Task: estimate the r2SCAN meta-GGA result for L12 Fe3Ga (Pm-3m).
Answer: magnetic moment per atom 1.82 μB per atom

Q: What does r2SCAN+rVV10 give for W6TeI10 (R32, rhombohedral)?
A: The enthalpy of formation is -0.18 eV/atom.

Task: estimate the r2SCAN meta-GGA result for Hf2O2SeS (P21, monoclinic).
Answer: bulk modulus 145 GPa

Q: What does HSE06 hybrid DFT give for the gallium aluminum nitride Ga3Al5N8 (I-43m, cubic)?
A: The calculated smallest direct gap is 4.49 eV.

Task: estimate the r2SCAN meta-GGA result for the zirconium copper germanide ZrCuGe (Pnma, orthorhombic).
Answer: average vacancy-set energy 1.77 eV

Task: estimate the r2SCAN+rVV10 result for the lithium strontium bismuth telluride LiSr4BiTe3 (Pmmn, orthorhombic).
Answer: mean atomic volume 34.7 A^3/atom

Q: What does DD-r2SCANH with spin-orbit coupling give for RbCu2TaTe2Se2 (Ama2, orthorhombic)?
A: The calculated band-gap energy is 2.30 eV.

Task: estimate the r2SCAN meta-GGA result for La23TcO24(SO)(O2)11 (Pm, monoclinic).
Answer: ρ 6.04 g/cc, signed distance to the hull of all other phases (positive above) 170 meV per atom and atomisation energy per atom 6.26 eV/atom